Simulation summary

Pd₃As₂ (space group Ibam, no. 72) by HSE06 -> calculated band gap 0.0 eV
SrAg₄As₂ (space group R3̄m, no. 166) by r2SCAN -> calculated band gap 0.0 eV
YCu₄Ga₈ (space group I4/mmm, no. 139) by r2SCAN -> calculated band gap 0.0 eV
PaTeI2 (space group Cm) by HSE06 -> calculated band gap 0.5 eV
KFe₂PdBr₈ (space group Cm, no. 8) by HSE06 -> calculated band gap 1.4 eV
In₅S₈ (space group F4̄3m, no. 216) by HSE06 -> calculated band gap 0.0 eV
Sm2O2Te (space group I4/mmm) by HSE06 (remark: 4f levels left out) -> calculated band gap 2.1 eV
NiCoP2O7 (space group C2) by HSE06 -> calculated band gap 4.9 eV
Pb2OsO6 (space group P21/c) by HSE06 -> calculated band gap 0.2 eV
rhombohedral TbOF by HSE06 (remark: 4f levels left out) -> calculated band gap 6.6 eV
Cs₂PbS₂ (space group P2₁/c, no. 14) by HSE06 -> calculated band gap 2.4 eV
GdAuTe2 (space group P-421m) by HSE06 -> calculated band gap 0.9 eV